Q: What does r2SCAN give for the Ni6V2O9 (2-1-12) surface in P-31m, trigonal?
A: The surface energy is 1.1 J/m².

Q: What does r2SCAN give for the ScHfFe4 (11-22) surface in P6_3mc, hexagonal?
A: The surface energy is 2.3 J/m².

Task: estimate the r2SCAN result for the Tl2SiO5 (001) surface in C2/c, monoclinic.
Answer: surface energy 0.9 J/m²

Q: What does r2SCAN give for the SrPd4B (10-10) surface in P6/mmm, hexagonal?
A: The surface energy is 1.4 J/m².